WAlN2 (P3m1) by GGA-PBEsol → formation energy -0.73 eV per atom
HfTiO4 (Pmn21), (100) surface, 5.8 Å film by GGA-PBEsol → electron affinity 3.52 eV